| compound | symmetry | case | functional | remark | result |
|---|---|---|---|---|---|
| Dy3NpO8 | I4/mmm | - | DFT-HSE06 | 4f levels left out | computed energy gap 2.12 eV |
| H-type La2Si2O7 | #2 | - | DFT-HSE06 | without LO-TO splitting | maximum zone-center phonon frequency (no LO-TO splitting) 1039 cm^-1 |
| (NH4)2Cd(NH3)2(C2O4)Cl2 | #13 | - | r2SCAN+rVV10 | - | bulk modulus B0 30 GPa |
| Rb2Ni9In11 | R-3m | - | r2SCAN+rVV10, for its lowest face | - | E_surf 0.14 J m-2 |
| TlLa3O6 | #148 | - | DFT-r2SCAN | - | ΔEf -2.96 eV/atom |
| RuPdAl2 | #51 | (001)-oriented surface | BEEF-vdW, on RPBE's structures | - | BEEF-vdW hydrogen adsorption energy E_ads -0.10 eV; ΔE_CO* (BEEF-vdW) -0.86 eV; BEEF-vdW adsorption energy difference E_ads(H) − E_ads(CO) 0.77 eV |
| RbLa2PS2 | P-3m1 | - | r2SCAN+rVV10 | - | theoretical density 4.30 g/cm3; E_compound − E_competing phases 3 meV per atom; cohesive energy (E_coh) 5.23 eV/atom |
| SrW2O7 | #2 | - | DFT-HSE06 | - | computed smallest direct gap 0.61 eV |
| Zn4GeTe5 | #156 | - | r2SCAN+rVV10 | - | theoretical density 5.75 g/cm3; E_compound − E_competing phases 28 meV per atom; cohesive energy (E_coh) 2.74 eV/atom |
| K4TeSe | #123 | - | r2SCAN+rVV10 | - | ΔEf -1.24 eV/atom |
| ScRhB2 | Pnma | (111) surface | DFT-r2SCAN | - | surface energy γ 2.35 J m-2 |
| Nb2MnFeSi2 | P21/m | - | DFT-r2SCAN | - | maximum local magnetic moment 2.50 μ_B; magnetization 0.00 T; absolute spin polarisation at the Fermi level 13 %; min(E_non-FM) − EFM -38 meV per magnetic atom |
| LuAg3Sb2S6 | R3 | (10-11) surface | r2SCAN+rVV10 | perhaps lowered by a distortion | surface energy γ 0.44 J m-2 |
| Zn2AlSiPSe4 | #21 | - | DFT-r2SCAN | - | ΔEf -0.73 eV/atom |
| Mg7Br12 | #148 | - | r2SCAN+rVV10, without spin-orbit coupling, averaged at 300 K, over all directions | - | mean hole effective mass mh* 4.86 m_e |
| Sc4N3Br | #194 | - | r2SCAN+rVV10 | - | ΔEf -1.94 eV/atom |
| SiC | #164 | - | DD-r2SCANH | - | minimum direct energy gap less the fundamental gap with the dielectric-dependent hybrid DD-r²SCANH 1.63 eV |
| LiCa3GaAs2S2 | #10 | - | DFT-HSE06 | - | computed energy gap 1.31 eV |
| scheelite-type CaMoO4 | - | - | DFT-r2SCAN | - | average surface energy γ_avg of the Wulff particle 0.63 J m-2; percentage area of the main crystallographic form in the equilibrium habit 45 %; equilibrium crystal shape (ECS) flatness 1.18; degree of elongation of the equilibrium particle shape 1; degree of sphericity of the equilibrium crystal habit 0.94; formation energy at a particle size of 5 nm -2.689 eV/atom |
| GeSe | Pmmn | - | r2SCAN+rVV10 | - | shear modulus 10 GPa; modulus of elasticity in tension 27 GPa |
| Mn6Ti8O25 | Pm-3m | (210) surface | r2SCAN+rVV10 | may be polar | surface energy γ 1.19 J m-2 |
| AgZn2GaTe4 | I-42m | (101) surface | DFT-r2SCAN | - | surface energy γ 0.38 J m-2 |
| Ba2Sc4Os2SnGe | #129 | - | DFT-r2SCAN | - | cell volume per atom 25.0 Å3/atom |
| Fe6PtInN | #119 | - | DFT-r2SCAN | - | cell volume per atom 12.6 Å3/atom |